DFT results

| Compound | Symmetry | Method | Remark | Result |
|---|---|---|---|---|
| Ag2Bi2NaRb3 | No. 6 | PET-OMat-S (machine-learned potential) | - | G_VRH 4.80 GPa; VRH Young's modulus 12.73 GPa; ν_VRH 0.326; aggregate compressional wave velocity VP 1.947 km/s; polycrystalline shear wave velocity 0.990 km/s; Debye temperature from elastic wave velocities 97.66 K |
| Be2CaF8Na2 | No. 166 | SG4 | doubtful | harmonic average of the effective mass of holes over crystal directions 4.104 m₀ |